According to PET-OMat-S (machine-learned potential), the neutral point defect V_Ca in Al9LaCa2 [C2/m] (36 atoms per supercell, pure elements as reference) has a defect formation enthalpy ΔHf of 2.06 eV.
At the DFT (PBEsol) level, the neutral point defect Ti_Co in Co3Ti7 [P63mc] (40-atom cell, Ti-rich growth conditions) shows a defect formation enthalpy ΔHf of 0.95 eV.
At the r2SCAN+D3(BJ) level, the neutral point defect V_Te (site 1 of 2) in ScSb3Se4Te2 [P1] (30 atoms per supercell, pure elements as reference) shows a defect formation enthalpy ΔHf of 1.54 eV.
At the DFT-LDA level, a neutral Ge interstitial in Ge3Si2 [I41/amd] (30-atom cell, Ge-rich) (remark: doubtful: it includes the strain energy of another functional's geometry) shows a defect formation enthalpy ΔHf of 3.08 eV.
According to MACE-MPA-0 (machine-learned potential), the neutral point defect Sn_Pb (site 3 of 3) in SnPb6S7 [Immm] (28 atoms per supercell, pure elements as reference) has a defect formation enthalpy ΔHf of 0.31 eV.
According to HSE06 hybrid DFT, the neutral point defect V_Ir in Cu3Ir [P63/mmc] (24-atom cell, Cu-rich growth conditions) (remark: doubtful: it includes the strain energy of another functional's geometry) has a defect formation enthalpy ΔHf of 0.61 eV.
According to r2SCAN meta-GGA, the neutral point defect Ni_Ir in NiIrCa [C2/m] (36 atoms per supercell, pure elements as reference) has a defect formation enthalpy ΔHf of 0.72 eV.
According to HSE06+D3(BJ), the neutral point defect Te_Ni (8-fold site) in Ni2VTe3 [P21/m] (24 atoms per supercell, pure elements as reference) (remark: doubtful: it includes the strain energy of another functional's geometry) has a defect formation enthalpy ΔHf of 1.70 eV.
At the DFT (PBEsol) level, a neutral Ga vacancy (next to 3 N and 1 P) in Ga5AlN3P3 [Cm] (36-atom cell, from the pure elements) shows a defect formation enthalpy ΔHf of 4.09 eV.
According to r2SCAN meta-GGA, a neutral In vacancy (site 3 of 6) in In2AsSb [Pm] (24-atom cell, from the pure elements) has a defect formation enthalpy ΔHf of 2.86 eV.
At the r2SCAN+D4 level, the neutral point defect V_O in barium cuprate [P4/mmm] (32 atoms per supercell, pure elements as reference) shows a defect formation enthalpy ΔHf of 2.27 eV.
At the HSE06 hybrid DFT level, the neutral point defect Cd_Mg (next to 3 S and 1 Se) in Cd3Mg3S2Se4 [P3m1] (36 atoms per supercell, pure elements as reference) shows a defect formation enthalpy ΔHf of 1.43 eV.
At the HSE06 hybrid DFT level, the neutral point defect Th_In in InPd2Th2 [P4/mbm] (30 atoms per supercell, pure elements as reference) (remark: doubtful: it includes the strain energy of another functional's geometry) shows a defect formation enthalpy ΔHf of 1.88 eV.
According to DFT-LDA, a neutral Se vacancy (site 2 of 2) in Cd5Se3Te2 [I-4m2] (30-atom cell, from the pure elements) (remark: doubtful: it includes the strain energy of another functional's geometry) has a defect formation enthalpy ΔHf of 3.00 eV.
At the DFT (PBEsol) level, the neutral point defect V_Ni (4-fold site) in AgNi3La2Si4 [P-4m2] (30 atoms per supercell, pure elements as reference) shows a defect formation enthalpy ΔHf of 1.40 eV.
According to PET-MAD-S 1.6 (machine-learned potential), a neutral Si-on-Pt antisite (3-fold site) in Sr2Pt4Si3 [C2] (36-atom cell, from the pure elements) has a defect formation enthalpy ΔHf of 1.69 eV.
According to PET-OMat-S (machine-learned potential), the neutral point defect Na_Mo in MoNaCl6 [R-3] (32 atoms per supercell, pure elements as reference) has a defect formation enthalpy ΔHf of 3.73 eV.
At the HSE06 hybrid DFT level, the neutral point defect V_Sn (site 2 of 3) in Sn8La2Mg [P4/mmm] (33 atoms per supercell, pure elements as reference) (remark: doubtful: it includes the strain energy of another functional's geometry) shows a defect formation enthalpy ΔHf of 0.86 eV.
At the DFT (PBEsol) level, the neutral point defect Cs_i in MnCaCsCl6 [C2] (27 atoms per supercell, pure elements as reference) shows a defect formation enthalpy ΔHf of -2.71 eV.
According to BEEF-vdW, a neutral Ga vacancy in Fe6Ga2B [P31m] (27-atom cell, from the pure elements) (remark: doubtful: it includes the strain energy of another functional's geometry) has a defect formation enthalpy ΔHf of 2.14 eV.
According to r2SCAN meta-GGA, the neutral point defect V_As (site 2 of 3) in In4PAs3 [Pmn21] (32 atoms per supercell, pure elements as reference) (remark: doubtful) has a defect formation enthalpy ΔHf of 2.65 eV.
At the r2SCAN meta-GGA level, the neutral point defect V_Ga in Al2GaAs3 [Cmc21] (72 atoms per supercell, pure elements as reference) shows a defect formation enthalpy ΔHf of 4.08 eV.
At the MACE-MPA-0 (machine-learned potential) level, the neutral point defect Rh_Zn in Zn3Rh2La [P6/mmm] (36 atoms per supercell, pure elements as reference) shows a defect formation enthalpy ΔHf of 0.26 eV.
At the SCAN+rVV10 level, the neutral point defect C_N (site 3 of 3) in Nb2Ti2CN3 [P4mm] (32 atoms per supercell, pure elements as reference) (remark: doubtful: it includes the strain energy of another functional's geometry) shows a defect formation enthalpy ΔHf of 1.03 eV.
According to r2SCAN+rVV10, the neutral point defect V_Cd (site 4 of 4) in ZnCd4SSe4 [R3m] (30 atoms per supercell, pure elements as reference) (remark: doubtful: it includes the strain energy of another functional's geometry) has a defect formation enthalpy ΔHf of 4.31 eV.
At the DFT (PBEsol) level, the neutral point defect Co_Si in Co5Fe2Si [Pbam] (32 atoms per supercell, pure elements as reference) shows a defect formation enthalpy ΔHf of 2.02 eV.
According to r2SCAN meta-GGA, the neutral point defect Li_i in GaIn5N4As2 [Cm] (24 atoms per supercell, pure elements as reference) has a defect formation enthalpy ΔHf of -0.01 eV.
At the SevenNet-l3i5 (machine-learned potential) level, the neutral point defect V_Y (site 2 of 3) in Au4RhY5 [P4/mmm] (40 atoms per supercell, pure elements as reference) shows a defect formation enthalpy ΔHf of 2.00 eV.
At the r2SCAN meta-GGA level, a neutral Te-on-Se antisite in Sn4SeTe3 [P2/c] (32-atom cell, from the pure elements) (remark: doubtful: the cells may differ in a second way, such as a distortion that only some of them made, so their differences needn't come from the stated change) shows a defect formation enthalpy ΔHf of 0.14 eV.
At the PET-OMat-S (machine-learned potential) level, the neutral point defect Al_i in Al7AgLa2 [P-4m2] (30 atoms per supercell, pure elements as reference) shows a defect formation enthalpy ΔHf of 2.35 eV.
According to HSE06+D3(BJ), a neutral Te-on-Se antisite (site 1 of 3) in Pt3SSe3Te2 [Cm] (27-atom cell, from the pure elements) (remark: doubtful: it includes the strain energy of another functional's geometry) has a defect formation enthalpy ΔHf of 0.05 eV.
At the r2SCAN+SOC level, the neutral point defect Zn_Al in AlZnLa [C2/m] (24 atoms per supercell, pure elements as reference) (remark: doubtful: it includes the strain energy of another functional's geometry) shows a defect formation enthalpy ΔHf of 0.18 eV.